Simulation summary

LAK predicts that In2Si2O7 (C2/m) (-0.8% uniaxial strain along [001]) has a calculated bandgap energy of 3.81 eV.
DFT-HSE06 predicts that HfAu$_4$ (I4/m, #87) has a calculated bandgap energy of 0.00 eV.
PBEsol+D3 gives SrGaSiH (P3m1, #156) (-2.4% biaxial strain parallel to (10$\bar{1}$0)) (remark: doubtful: the gap is so narrow that the bands may be crossed or inverted) a calculated bandgap energy of 0.05 eV.
DFT-HSE06 gives PbGeTeO6 (P-6c2) (on the lattice of BaGeTeO6) a calculated bandgap energy of 3.88 eV.
optB88-vdW gives SbIn$_3$S$_4$Te$_2$ (Cm, #8) a calculated bandgap energy of 1.51 eV.
DFT-HSE06 gives CsTcF$_6$ (R$\bar{3}$m, #166) (remark: doubtful: a missing or small moment may come from starting with too little spin, or none) a calculated bandgap energy of 2.37 eV.
DSH predicts that Rb$_2$CuAuC$_4$ (P4/mmm, #123) has a calculated bandgap energy of 4.32 eV.
PBEsol+D3(BJ) predicts that C$_7$H$_5$BrSe$_2$ (P2$_1$, #4) has a calculated bandgap energy of 1.13 eV.
DFT-HSE06 predicts that Zr$_2$IrCo (R$\bar{3}$m, #166) ([110], [001] shear strain component = +0.75%) has a calculated bandgap energy of 0.00 eV.
DFT (LDA) gives Rb$_2$LiScH$_6$ (Fm$\bar{3}$m, #225) a calculated bandgap energy of 2.30 eV.
DFT-HSE06 gives TiVRh (P2/c, #13) (+1.5% biaxial strain parallel to (001)) a calculated bandgap energy of 0.00 eV.
HSE12 predicts that SnSe (I4/mmm, #139) (keeping the PbSe lattice) has a calculated bandgap energy of 0.82 eV. Experimentally, unstrained SnSe (orthorhombic distorted rocksalt) has a band gap of 0.9 eV.
DFT-r2SCAN predicts that MnAg$_8$Cu$_2$ (C2/m, #12) has a calculated bandgap energy of 0.00 eV.
DFT-HSE06 predicts that monoclinic PbSbSe₂I (C2/m, No. 12) (under an applied pressure of 1.5 GPa) has a calculated bandgap energy of 1.30 eV.
DFT-HSE06 gives NaTaF$_6$ (Fm$\bar{3}$m, #225) a calculated bandgap energy of 8.60 eV.
HSE12 predicts that Li$_2$InNiF$_8$ (Cmmm, #65) (P = 6 GPa) has a calculated bandgap energy of 4.09 eV.